Simulation summary

We ran r2SCAN on CrB-type NbB and found that its E_form is -0.85 eV atom⁻¹.

When NS2AsF6 (space group C2/m) is calculated with rev-vdW-DF2, the E_form is -1.46 eV atom⁻¹. Experiment gives NS2AsF6 (phase not stated) a formation enthalpy of -1413.8 kJ/mol (298 K, fluorine reaction calorimetry).

We ran r2SCAN on GdSeI (space group Pmmn) and found that its E_form is -1.93 eV atom⁻¹.

We ran r2SCAN+rVV10 on MgBi4Te7 (space group P-3m1) and found that its E_form is -0.39 eV atom⁻¹.